DFT results

formula & space group & system & method & remark & result \\
\hline
zinc-blende carborundum & - & Ca_{C}, defect charge +2, Ca relaxes away from the ideal site & DFT (PBEsol) & from a small supercell, whose images affect the defect strongly & interatomic distance from Ca to each of its 2 nearest Si among the neighbours of Ca and of its original site 2.43 angstrom; Ca–Si bond-stretching force constant k (2 closest Si among the neighbours of Ca and of its original site) 10.8 eV/Å²; interatomic distance from Ca to each of its 4 nearest C among the neighbours of Ca and of its original site 2.53 angstrom; Ca–C bond-stretching force constant k (4 closest C among the neighbours of Ca and of its original site) 1.8 eV/Å²; calcium–silicon separation for the 3rd to 4th closest Si atoms in the combined coordination environment of Ca and its starting site 2.73 angstrom; k_stretch(Ca–Si) for the 3rd–4th closest Si to Ca among those adjacent to it or to its initial site 5.8 eV/Å² \\
isolated Re adatom on siloxane-terminated α-quartz SiO2(0001) & - & - & DFT (PBEsol) & the same calculation in r2SCAN+rVV10 missed its lab check on metal adatoms; a lower site may have been missed; the adatom is metastable, as it's lower once it enters or rearranges the surface & ΔE_ads from the free atom (negative = exothermic) -0.033 eV \\
reaction Mo(N(CH3)2)4* → Mo(CH3NCH2)(N(CH3)2)3* + H* on Mo/Si-terminated tetragonal MoSi2(110) & - & - & harmonic transition-state theory on RPBE//rev-vdW-DF2 & - & log₁₀ of the forward rate constant kf (s⁻¹) at 200 °C 6.9; log₁₀ of the forward rate constant kf (s⁻¹) at 300 °C 8.0; log₁₀ of the forward rate constant kf (s⁻¹) at 400 °C 8.8; log10 of the reverse rate constant in s⁻¹ at 300 °C, per site at unit coverages 7.2; log10 of the fraction of gas-phase collisions with the surface that lead to reaction at 300 °C -11.2 \\
solid W(C10H18F4P2)(CO)5 (C10H18F4P2 has SMILES CC(C)(C)P1C(F)(F)P(C(C)(C)C)C1(F)F) & - & molecular crystal, sp. gr. P21/c, Z(primitive) = 8 & r²SCAN+rVV10//rev-vdW-DF2 & the same calculation in rev-vdW-DF2 missed its lab check on differences between like compounds & electronic sublimation energy (no vibrational corrections) 128.6 kJ mol⁻¹; latent heat of sublimation at 298 K, estimated by subtracting 2RT from the static energy 123.6 kJ mol⁻¹ \\
corundum (aluminium oxide) & - & Re_{Al}, charge +1, spin 3/2, about C3 symmetry, nucleus: O with 4 Al at 1.82 to 1.98 Å, 3.85 Å from the atom with the most spin, mean of 3 alike & r²SCAN on HSE06 geometries & - & quadrupolar coupling constant χ of oxygen-17 2.17 MHz; local spin population from Voronoi analysis 0.003 electrons \\
inward B diffusion at the FM Ni(111) surface & - & 2.1 B atoms/nm², from the lowest-energy site within 2.15 Å below the surface to the lowest-energy site at a depth of 2.15–4.3 Å & rev-vdW-DF2 & not checked against measurements & energy barrier for the entire pathway, neglecting zero-point vibrational energy 1.75 eV; zero-point energy correction to the barrier -0.04 eV; frequency factor at 300 °C 1e+13 s⁻¹ \\
surface reaction SiH2Cl2* → SiHCl2* + H* on silicon-terminated NbSi2(10-12) precovered with 7.8 CH3O/nm² & - & slab area 1.53 × 10⁻¹⁴ cm² per cell & r²SCAN+rVV10//rev-vdW-DF2 & the same calculation in rev-vdW-DF2 missed its lab check on clean surfaces' barriers; the saddle has no imaginary mode on a rigid slab; the surface itself rearranges; the layer rearranges into a higher form than its reference, and a lower one may exist; it binds differently on the clean surface & change in transition-state energy from the clean surface, with both energies relative to the gas 2.12 eV \\
amorphous Ga-Zn oxide (Ga:Zn = 1:1) & - & O atom (bonded to 4 Zn; to 3 Zn without the defect; 2.50 Å from the defect) at an O vacancy holding two H (charge 0; as two H on metals; the missing O was bonded to 1 Ga and 2 Zn; nearest metals Ga at 1.8 Å, Zn at 2.0 Å, Zn at 2.1 Å, Zn at 2.8 Å and Zn at 3.7 Å) & LAK on r²SCAN geometries & such values missed their lab check; a learned potential made the glass & ¹⁷O quadrupolar coupling constant C_Q 1.03 MHz \\
reaction Rh(C2H4)2(acac)* → Rh(CH3C(O)CHC(CH2)O)(C2H4)2* + H* on Rh(111) precovered with 7.6 CO per nm² & - & 1.57 nm² cell, acac: acetylacetonate & harmonic transition-state theory on r²SCAN+rVV10//rev-vdW-DF2 & the same calculation in rev-vdW-DF2 missed its lab check on clean surfaces' barriers; any barrier to entering the layer is left out; the slab's lower magnetic state isn't used; may be too fast, as any rise to the separated fragments isn't counted & log10 γ (reaction probability per gas-phase collision with the surface, no blocking by the layer, 300 °C) 0.0 \\
monoclinic hafnium dioxide & - & nearest-neighbor Ti_{Hf}–Li_{i} pair, charge -1, spin 1, about C1 symmetry, nucleus: Li with 5 O at 1.88 to 2.14 Å, 1 Ti at 2.31 Å and 1 Hf at 2.67 Å, part of the defect, 2.31 Å from the atom with the most spin & HSE06 hybrid DFT & - & ⁷Li isotropic hyperfine coupling constant 9.23 MHz; lithium-7 axial hyperfine parameter (A∥ − a_iso)/2 2.68 MHz; ⁷Li quadrupolar coupling constant CQ -0.25 MHz; EFG asymmetry parameter η 0.35; local spin population from Voronoi analysis 0.047 electrons; s-orbital spin population in the atom's PAW sphere 0.002 electrons \\
wurtzite GaN & P63mc & In on Ga's site next to Zn on Ga's site, charge 0, spin 1/2, about Cs symmetry, nucleus: Zn with 4 N at 1.98 to 2.13 Å, part of the defect, 2.13 Å from the atom with the most spin & HSE06 hybrid DFT & the isotropic part lacks core polarization & ⁶⁷Zn A-tensor principal value closest to zero -39.1 MHz; middle ⁶⁷Zn A-tensor principal value (ordered by magnitude) -58.8 MHz; largest-magnitude principal value of the ⁶⁷Zn hyperfine tensor -65.8 MHz \\
W(NtBu)2(NMe2)2 adsorbed on bare bixbyite Y2O3(111) & - & not dissociated, surface concentration 0.52E14 cm-2 & r²SCAN+rVV10 & - & net QTAIM charge of the adsorbate -0.17 e; adsorbate-induced shift of the vacuum level -0.51 eV \\